Computed values

## a single Mg adatom at a close-packed step of Ag(100)
r2SCAN+rVV10 results
distance to the nearest Ag atom (at the step's foot): 2.75 Å
Bader charge (at the step's foot): 1.21 e
magnitude of its Hirshfeld spin moment (at the step's foot): 0.00 μB

## adsorbed manganese cluster of 3 atoms on clean RuAl(110), most stable isomer lying flat on the surface
DFT-PBEsol results
shortest Mn-Mn distance within the cluster: 2.98 Å
shortest distance to a surface Ru atom: 2.40 Å
net Bader charge on the cluster: 0.90 e
net Hirshfeld spin moment on the cluster: 4.1 μB
adhesion energy against the free cluster frozen in this shape (positive if bound): 10.23 eV

## zinc-blende BP (F$\bar{4}$3m, cubic), $\mathrm{H_{P}}$, q = -1, S = 1/2, H relaxed off-site, no electron-phonon scattering, defect density 1e20 cm⁻³
HSE06 (partly with r2SCAN force constants) + T-matrix and Boltzmann transport results
remark: the same calculation in r2SCAN missed its lab check on dopants that give free carriers; leaves out scattering by the defect's spin or reorientation; from a small supercell, whose images affect the defect strongly
lattice thermal conductivity at 200 K: 257 W/(m K)
lattice thermal conductivity at 400 K: 130 W/(m K)
lattice thermal conductivity at 600 K: 95.7 W/(m K)

## the aqueous cleavage of the Si-N bond of Si(NH2)2(OH)-N(SiH3)2 (a cluster model of silicon nitride) by HF with HCl, 3 further explicit waters, etchant at 1 mol/L, its parts already together, associative path
r2SCAN-D4/SMD//B3LYP-D4 results
remark: this method missed its lab check; the change with temperature is unreliable; probably overstates the barrier, as another protonated group would leave first; ωB97M-V's Si-N barriers are far below those from measured etch rates
log10 of the Eyring rate per bond in s⁻¹ (80 °C, 1 mol/L of preassociated etchant): 5.0

## reaction AlH3(N(CH3)3)* → AlH3* + N(CH3)3* on Al/Ir-terminated IrAl(110) precovered with 2.9 PF3 per nm², surface cell area 1.02 nm²
harmonic transition-state theory on r2SCAN+rVV10//rev-vdW-DF2 results
remark: the same calculation in rev-vdW-DF2 missed its lab check on clean surfaces' barriers; a bond is so stretched that an adsorbate may be little more than its pieces; it may split as it lands; only an estimate, as no saddle converged; may be too fast, as any rise to the separated fragments isn't counted
log10 of the forward rate constant in s⁻¹ (200 °C): 3.1
log10 of the forward rate constant in s⁻¹ (300 °C): 4.8
log10 of the forward rate constant in s⁻¹ (400 °C): 6.0

## clean (10$\bar{1}$0) face of AlN, reaction Ga(CH3)3(g) → Ga(CH3)2* + CH3* (dissociative adsorption; Ga(CH3)2 goes to the N atom and CH3 to the Al atom) at two top atoms that face each other across a trough (bare Al and bare N), 1.23 nm² surface cell
HSE06-D3(BJ)//r2SCAN+rVV10 results
remark: not checked against measurements
reaction energy (from the separated reactants to the product): -2.77 eV

## ZnO (P6$_{3}$mc, hexagonal), Sn_Zn at a c-type screw threading dislocation, [0001] Burgers vector, [0001] line, energetically preferred core among those found, defect–defect distance along the line 10.4 Å
DFT-r2SCAN results
remark: this method missed its lab check in Si; the core shifts or is rebuilt, so it depends on the defects' spacing
binding energy to the dislocation (positive if they attract, charge +2): 1.19 eV

## amorphous phase of In-Ga-Zn-O with 1:3:2 cation stoichiometry, Ga atom (bonded to 4 O; 3.49 Å from the defect) at interstitial H (charge -1; as H on metal; nearest metals Ga at 1.8 Å, Zn at 1.8 Å, Zn at 2.8 Å, In at 2.9 Å and Ga at 3.1 Å)
DFT-r2SCAN results
remark: such values missed their lab check; a learned potential made the glass; usually not the lowest form at this charge
quadrupole coupling C_Q of ⁷¹Ga: -14.9 MHz
field-gradient asymmetry η: 0.81

## shorted metal-ferroelectric-metal structure of Pca2_1 Hf$_{0.5}$Zr$_{0.5}$O$_{2}$(001) with Mo(110) as top and bottom electrodes, 8 cation planes thick, ordered alloy, bcc Mo strained to fit the film, abrupt single-domain model, polarization counted from cubic fluorite, with Ta in place of the metal of the electrode's first plane at its top interface, at the bottom electrode
PBEsol with a finer k-mesh on r2SCAN+rVV10 geometries results
remark: the same calculation in r2SCAN+rVV10 missed its lab check; includes any change in the interface's bonding
change in the electron barrier on polarization switching (pointing away from the electrode minus toward it): 0.04 eV

## HfS$_{2}$(P-3m1):Cl_S 2.08%, 6.2×10²⁰ cm⁻³, layered bulk, neutral dopants in a periodic supercell, undoped r2SCAN+rVV10 lattice parameters, without SOC
HSE06 on r2SCAN+rVV10 geometries results
remark: not checked against measurements
shift on doping of the lowest level into which the conduction band edge splits: -0.102 eV
spectral weight of the lowest level into which the conduction band edge splits: 26 %
shift on doping of the second-lowest level into which the conduction band edge splits: -0.026 eV
spectral weight of the second-lowest level into which the conduction band edge splits: 62 %
shift on doping of the third-lowest level into which the conduction band edge splits: 0.119 eV
spectral weight of the third-lowest level into which the conduction band edge splits: 11 %

## TiRu (Pm$\bar{3}$m, cubic), potassium diffusion via vacancies, substituting for Ru, as a complex with a vacant Ru site
DFT-r2SCAN results
remark: this method missed its lab check
activation energy of diffusion at a fixed vacancy concentration: 3.53 eV

## fluorinated monoclinic HfO2(-111), with 18.3 F per nm², one impact of a neutral 25 eV He atom, incident along the normal, on a line that passes 1.14 Å from F 1.0 Å above the top and 1.30 Å from Hf 0.5 Å below the top, slab at 0 K
r2SCAN molecular dynamics results
remark: the slab is thin for this impact; one trajectory, not a mean
greatest depth of the He (below the host's highest atom, negative above it): 6.48 Å